DFT results

1. a-InZnO (In:Zn = 1:2), O atom (bonded to 1 In and 3 Zn; 3.10 Å from the defect) at an O vacancy (charge 0; the missing O was bonded to 3 Zn; nearest metals Zn at 1.5 Å, Zn at 1.7 Å, Zn at 1.7 Å, Zn at 2.9 Å and Zn at 3.2 Å): r²SCAN (remark: not checked against measurements; a learned potential made the glass; with the core hole its sign may differ) O 1s binding energy shift in the initial-state approximation, relative to the O mean in the pristine film 0.39 eV, O 1s binding energy shift without final-state effects, relative to the same atom in the absence of the defect 0.09 eV
2. amorphous In-Ga-Zn-O (In:Ga:Zn = 1:4:1), O atom (bonded to 1 In, 1 Ga and 1 Zn; 3.92 Å from the defect) at an O vacancy (charge 0; the missing O was bonded to 1 In, 1 Ga and 1 Zn; nearest metals In at 2.3 Å, Zn at 2.3 Å, Ga at 2.6 Å, Ga at 2.6 Å and Zn at 3.2 Å): r²SCAN (remark: not checked against measurements; a learned potential made the glass; it may ionize in a larger cell; includes a lasting rearrangement of the glass; with the core hole its sign may differ) O 1s binding energy shift in the initial-state approximation, relative to the O mean in the pristine film -0.47 eV, O 1s binding energy shift without final-state effects, relative to the same atom in the absence of the defect -0.46 eV
3. a-InGaO (In:Ga = 3:1), O atom (bonded to 2 In and 1 Ga; 4.00 Å from the defect) at interstitial H (charge +1; as a hydroxyl; nearest metals Ga at 2.2 Å, In at 2.6 Å, In at 2.6 Å, In at 2.7 Å and In at 2.7 Å): r²SCAN (remark: not checked against measurements; a learned potential made the glass; without the cell's charged background, about 0.2 eV higher per unit of positive charge; with the core hole its sign may differ) O 1s binding energy shift in the initial-state approximation, relative to the O mean in the pristine film -0.36 eV, O 1s binding energy shift without final-state effects, relative to the same atom in the absence of the defect 0.09 eV
4. a-InGaO (In:Ga = 2:1), O atom (bonded to 1 In and 2 Ga; 2.99 Å from the defect) at an O vacancy (charge +2; the missing O was bonded to 2 In and 2 Ga; nearest metals In at 2.1 Å, Ga at 2.2 Å, In at 2.2 Å, Ga at 2.5 Å and Ga at 3.7 Å): r²SCAN (remark: not checked against measurements; a learned potential made the glass; without the cell's charged background, about 0.2 eV higher per unit of positive charge; with the core hole its sign may differ) O 1s binding energy shift in the initial-state approximation, relative to the O mean in the pristine film -0.05 eV, O 1s binding energy shift without final-state effects, relative to the same atom in the absence of the defect -0.17 eV
5. amorphous In-Ga-Zn-O (In:Ga:Zn = 2:1:2), O atom (bonded to 1 In, 1 Ga and 1 Zn; to 1 In, 1 Ga and 2 Zn without the defect; 2.80 Å from the defect) at an O vacancy (charge +2; the missing O was bonded to 2 In, 1 Ga and 1 Zn; nearest metals Ga at 2.1 Å, Zn at 2.4 Å, In at 2.4 Å, In at 2.7 Å and Ga at 3.0 Å): r²SCAN (remark: not checked against measurements; a learned potential made the glass; includes a lasting rearrangement of the glass; without the cell's charged background, about 0.2 eV higher per unit of positive charge; with the core hole its sign may differ) O 1s binding energy shift in the initial-state approximation, relative to the O mean in the pristine film 0.55 eV, O 1s binding energy shift without final-state effects, relative to the same atom in the absence of the defect 0.31 eV
6. amorphous In-Ga-Zn-O (In:Ga:Zn = 3:1:1), O atom (bonded to 3 In and 1 Ga; 3.42 Å from the defect) at interstitial H (charge +1; as a hydroxyl; nearest metals Zn at 2.2 Å, In at 2.4 Å, In at 2.6 Å, Ga at 2.6 Å and In at 2.9 Å): r²SCAN (remark: not checked against measurements; a learned potential made the glass; without the cell's charged background, about 0.2 eV higher per unit of positive charge; with the core hole its sign may differ) O 1s binding energy shift in the initial-state approximation, relative to the O mean in the pristine film -0.13 eV, O 1s binding energy shift without final-state effects, relative to the same atom in the absence of the defect 0.23 eV
7. amorphous In-Ga-Zn-O (In:Ga:Zn = 5:1:3), O atom (bonded to 3 In; 3.73 Å from the defect) at an O vacancy holding one H (charge -1; as H on metal; the missing O was bonded to 3 In and 1 Zn; nearest metals In at 2.0 Å, In at 2.0 Å, Zn at 2.3 Å, In at 2.5 Å and In at 3.7 Å): r²SCAN (remark: not checked against measurements; a learned potential made the glass; it may ionize in a larger cell; metals trap two of the electrons, and in HSE06 such forms are almost never as stable as charge +1; without the cell's charged background, about 0.2 eV higher per unit of positive charge; with the core hole its sign may differ) O 1s binding energy shift in the initial-state approximation, relative to the O mean in the pristine film -0.14 eV, O 1s binding energy shift without final-state effects, relative to the same atom in the absence of the defect 0.02 eV
8. amorphous InGaZnO4 of low density (4.75 g/cm³), O atom (bonded to 1 In, 1 Ga and 1 Zn; 2.84 Å from the defect) at an O vacancy (charge +2; the missing O was bonded to 2 Ga and 2 Zn; nearest metals Ga at 1.7 Å, Zn at 2.1 Å, Ga at 2.5 Å, Zn at 2.7 Å and Ga at 3.1 Å): r²SCAN (remark: not checked against measurements; a learned potential made the glass; includes a lasting rearrangement of the glass; without the cell's charged background, about 0.2 eV higher per unit of positive charge; with the core hole its sign may differ) O 1s binding energy shift in the initial-state approximation, relative to the O mean in the pristine film 0.21 eV, O 1s binding energy shift without final-state effects, relative to the same atom in the absence of the defect 0.19 eV